First-principles data

| compound | space group | system | theory | result |
|---|---|---|---|---|
| VIr4Ga3 | I4/mmm | 193Ir Mössbauer spectrum | r²SCAN | QS(Ir) 2.32 mm/s; principal EFG component Vzz at the Ir site 14.3 ×10²¹ V/m²; electric field gradient asymmetry η at the iridium nucleus 0.56 |
| tetragonal Au2In3Al | P-4m2 | 197Au Mössbauer spectroscopy | r²SCAN | QS(Au) -0.18 mm/s; principal EFG component Vzz at the Au site -1.67 ×10²¹ V/m²; electric field gradient asymmetry η at the gold nucleus 0.42 |
| hexagonal CaCuAu | P-6m2 | 197Au Mössbauer spectroscopy | r²SCAN | QS(Au) 2.48 mm/s; principal EFG component Vzz at the Au site 23.4 ×10²¹ V/m²; electric field gradient asymmetry η at the gold nucleus 0.00 |
| orthorhombic FrAuUTe3 | Cmcm | 197Au Mössbauer spectroscopy | r2SCAN+rVV10 | QS(Au) -0.52 mm/s; principal EFG component Vzz at the Au site -4.89 ×10²¹ V/m²; electric field gradient asymmetry η at the gold nucleus 0.19 |
| IrAsTe4 | P2/m | 193Ir Mössbauer spectrum | r2SCAN+rVV10 | QS(Ir) 0.89 mm/s; principal EFG component Vzz at the Ir site 5.13 ×10²¹ V/m²; electric field gradient asymmetry η at the iridium nucleus 0.91 |
| orthorhombic CaIrB | Cmce | 193Ir Mössbauer spectroscopy | r²SCAN | QS(Ir) -9.03 mm/s; principal EFG component Vzz at the Ir site -58.0 ×10²¹ V/m²; electric field gradient asymmetry η at the iridium nucleus 0.23 |
| tetragonal ScTiIr2 | P4/mmm | 193Ir Mössbauer spectroscopy | r²SCAN | QS(Ir) -1.86 mm/s; principal EFG component Vzz at the Ir site -10.6 ×10²¹ V/m²; electric field gradient asymmetry η at the iridium nucleus 0.93 |
| monoclinic IrCl6F2 | P2_1/c | 193Ir Mössbauer spectroscopy | r2SCAN+rVV10 | QS(Ir) -3.97 mm/s; principal EFG component Vzz at the Ir site -24.2 ×10²¹ V/m²; electric field gradient asymmetry η at the iridium nucleus 0.62 |
| monoclinic Ca4PdAu | C2/c | 197Au Mössbauer spectroscopy | r²SCAN | QS(Au) 0.90 mm/s; principal EFG component Vzz at the Au site 8.41 ×10²¹ V/m²; electric field gradient asymmetry η at the gold nucleus 0.18 |
| CaAuAl6 | P4/mmm | 197Au Mössbauer spectrum | r²SCAN | QS(Au) -0.03 mm/s; principal EFG component Vzz at the Au site -0.26 ×10²¹ V/m²; electric field gradient asymmetry η at the gold nucleus 0.00 |
| tetragonal SrAgAu2Ga | I-4m2 | 197Au Mössbauer spectroscopy | r²SCAN | QS(Au) -2.18 mm/s; principal EFG component Vzz at the Au site -20.2 ×10²¹ V/m²; electric field gradient asymmetry η at the gold nucleus 0.31 |
| Ni2Ir | Cmcm | 193Ir Mössbauer spectrum | r²SCAN | QS(Ir) 0.30 mm/s; principal EFG component Vzz at the Ir site 1.71 ×10²¹ V/m²; electric field gradient asymmetry η at the iridium nucleus 0.98 |